Calculated properties

Calculations on ScInGaAlS6 (space group R3) with PBEsol (remark: doubtful: it includes the strain energy of another functional's geometry) yield an energy of mixing from In2GaAlS6 and Sc2GaAlS6 in the R3 structure of -1.660 meV/atom.